Simulation summary

With BEEF-vdW, we obtain for Ge14Sb2Se19 (No. 1) (pair arrangement: intermediate) (remark: doubtful: it includes the strain energy of another functional's geometry) an energy change ΔE on forming the pair from isolated defects of -0.059 eV. With PBEsol, we obtain for ZnHg4Se2Te3 (No. 8) a V/N of 30.6 Å³/atom.